First-principles data

2H-MoS2 (P63/mmc) with Ti on 4.17% of the Mo sites (7.7×10²⁰ cm⁻³), bulk layered crystal, periodic array of neutral dopants, at the undoped r2SCAN+rVV10 lattice, no spin-orbit coupling
functional: r²SCAN on r²SCAN+rVV10 geometries
remark: not checked against measurements; its carriers just fill a band of the ordered array, and might be free in a random alloy
conduction valley energy at K relative to the CB edge, undoped host: 0.064 eV
change upon doping in the energy offset of the K conduction valley from the CBM: 0.008 eV

hexagonal 2H-MoTe2 (P63/mmc) with Te sites 2.08% occupied by C (5.4×10²⁰ dopants/cm³), bulk layered material, ordered neutral dopants, lattice constants fixed at pristine r2SCAN+rVV10 values, SOC neglected
functional: LAK on r²SCAN+rVV10 geometries
remark: not checked against measurements
conduction valley energy at K relative to the CB edge, undoped host: 0.172 eV
change upon doping in the energy offset of the K conduction valley from the CBM: -0.041 eV
undoped-host depth of the valence-band extremum at K below the valence-band edge: 0.025 eV
doping-induced change in the energy separation between the valence band maximum and the valence valley at K: -0.075 eV

hexagonal 2H-MoS2 (P63/mmc) with S sites 1.56% occupied by As (5.8×10²⁰ dopants/cm³), bulk layered material, ordered neutral dopants, lattice constants fixed at pristine r2SCAN+rVV10 values, SOC neglected
functional: LAK on r²SCAN+rVV10 geometries
remark: not checked against measurements
conduction valley energy at K relative to the CB edge, undoped host: 0.038 eV
change upon doping in the energy offset of the K conduction valley from the CBM: 0.013 eV

hexagonal 2H-MoTe2 (P63/mmc) with Te sites 1.56% occupied by N (4.1×10²⁰ dopants/cm³), bulk layered material, ordered neutral dopants, lattice constants fixed at pristine r2SCAN+rVV10 values, SOC neglected
functional: TASK on r²SCAN+rVV10 geometries
remark: not checked against measurements; its carriers are neither clearly free nor bound
conduction valley energy at K relative to the CB edge, undoped host: 0.027 eV
change upon doping in the energy offset of the K conduction valley from the CBM: -0.080 eV
undoped-host depth of the valence-band extremum at K below the valence-band edge: 0.040 eV